| crystal | symmetry | case | method | electron affinity χ [eV] |
|---|---|---|---|---|
| KGdTe$_{2}$(10$\bar{1}$0) surface | R$\bar{3}$m | 7.7 Å thick film | r²SCAN | 4.02 |